Mn2TiCrTe6 [R3] | PBEsol | density of states within about 0.4 eV of the Fermi level: 0.674 states/eV per atom | spin polarisation near the Fermi level: 3.03 % | largest spin moment on one atom: 3.349 μB